First-principles data

Within LDA, a 2D slab of orthorhombic AgNO₂ in Imm2, No. 44 (2 layers thick) is found to have an EA of 5.95 eV.
A sheet of BP in P63/mmc (5 layers) was studied in rev-vdW-DF2, where its mean distance to the closest neighbouring atom equals 1.853 Å, its out-of-plane distance between the outermost atoms equals 14.30 Å and its mean layer spacing equals 3.574 Å.
Experimentally, Ag2F (P-3m1) has a = 2.989 Å (anti-CdI2 type) and a density of 8.57 g/cm³. Within PBE, silver subfluoride (Ag2F) in P-3m1 is found to have a lattice constant a of 3.046 Å, a c of 5.790 Å, a density of 8.379 g/cm³, a mean distance to the closest neighbouring atom of 2.505 Å and a min. internuclear distance of 2.505 Å.
Within PBEsol, a neutral O interstitial in rock-salt PbTe in Fm-3m (32-atom cell, Pb-rich) is found to have a defect formation enthalpy ΔHf of -0.62 eV.
Within PBE+D3(BJ), a 2D slab of orthorhombic WMoSe₄ (tungsten molybdenum selenide) in Pmmn, No. 59 (1 monolayer) is found to have a mean distance to the closest neighbouring atom of 2.534 Å, an out-of-plane distance between the outermost atoms of 3.363 Å, a lattice constant a of 3.286 Å and a b of 5.692 Å.
Within PBE+D3(BJ), a 2D slab of rhombohedral In₂Te₃ (indium telluride) in R3̄m, No. 166 (2 layers thick) is found to have a cleavage energy Ecl of 0.56 J/m².
Within SevenNet-0 (machine-learned potential), In_Cd in rhombohedral CdPbSSe in R3m, No. 160 (substitution level 1/7) is found to have a substitution energy of -0.11 eV.
As_S (next to 3 Hg and 1 Zn) in trigonal MgHgZn₂S₄ (magnesium mercury zinc sulfide) in P3m1, No. 156 (substitution level 1/16) was studied in SevenNet-0 (machine-learned potential), where its substitution energy equals 1.08 eV.